First-principles data

In2AsP(110) contacted by Ru2Si; r2SCAN with HSE06 band edges (remark: this method failed a lab check: a barrier's change between two contacts on one III–V crystal; this method failed a lab check: a barrier's change between two nitrides or other such compounds on Si or Ge); Schottky barrier Φ_n -0.16 eV; Schottky barrier Φ_p 0.91 eV